bare, distorted (100) surface of cubic TaN, W atom (bonded to 5 Cl, and to N and 2 Ta of the surface) of intact adsorbed WCl5, surface coverage 0.65 nm⁻²
functional: RPBE ΔSCF on r2SCAN+rVV10 geometries
remark: its lab check passed, but had no case like this; the thin slab distorts; the surface is metastable, as it has a lower form; the slab is probably too thin, so it may be 0.4 eV off; its calibration, in a metal, may not carry over; less sure for a transition metal in a compound
core-level W 4f7/2 binding energy (from the Fermi level, calibrated to one measured line): 31.97 eV

bare W(110), surface W atom (bonded to 10 W, and to C and Al of the adsorbate; 0.1 Å above the adsorbate-free surface's top heavy atom) beside intact adsorbed AlMe2(OiPr), coverage 0.88 per nm²
functional: r2SCAN ΔSCF on r2SCAN+rVV10 geometries
remark: its lab check passed, but had no case like this; at best metastable, as a reacted form is lower
core-level W 4f7/2 binding energy (from the Fermi level, calibrated to one measured line): 31.31 eV
core-level W 4f7/2 binding-energy shift (relative to the substrate's own line): -0.08 eV
initial-state part of the W 4f7/2 shift (relative to the substrate's own line): 0.07 eV
final-state (screening) part of the W 4f7/2 shift (relative to the substrate's own line): -0.15 eV

pristine (010) facet of β-phase Ga2O3, W atom (in F5W; bonded to 5 F, and to 2 O of the surface) of reacted WF6 (split into F5W (on Ga and O) and F (on Ga)), surface coverage 0.73 nm⁻²
functional: r2SCAN ΔSCF on r2SCAN+rVV10 geometries
remark: its lab check passed, but had no case like this; the surface is metastable, as it has a lower form; its calibration, in a metal, may not carry over; other products may be lower; less sure, as electrons probably drifted into a level that the hole pulls down; functionals disagree widely; less sure for a transition metal in a compound
core-level W 4f7/2 binding energy (from the vacuum level of the adsorbate-free surface, calibrated to one measured line): 42.82 eV

SH- and H-passivated Ge(100)-2×1 (one of each per dimer, SH lining one side of the row and H the other), W atom (in F5W; bonded to 5 F, and to S of the surface) of the adsorbed product of the step S-H* + WF6 → S-WF5* + HF, surface coverage 0.78 nm⁻²
functional: PBEsol ΔSCF on r2SCAN+rVV10 geometries
remark: its lab check passed, but had no case like this; its calibration, in a metal, may not carry over; the product may have lower forms; less sure, as electrons probably drifted into a level that the hole pulls down; functionals disagree widely; less sure for a transition metal in a compound
core-level W 4f7/2 binding energy (from the vacuum level of the adsorbate-free surface, calibrated to one measured line): 39.88 eV